DFT results

We ran r²SCAN on Hf3Ti2Sn3 (P63/mcm) and found that its Hf 5d electron count per atom (filled states) is 3.1, its hafnium 5d band centre (filled states only, Fermi level at zero) is -2.00 eV, its Ti 3d electron count per atom (filled states) is 3.0, its titanium 3d band centre (filled states only, Fermi level at zero) is -1.37 eV, its Sn 5s electron count per atom (filled states) is 1.3 and its tin 5s band centre (filled states only, Fermi level at zero) is -8.26 eV.
When Eu3BeO5 (Pnma) is calculated with r²SCAN, the interband contribution to ε2 at 3 eV is 0.45 and the interband contribution to ε2 at 5 eV is 1.2.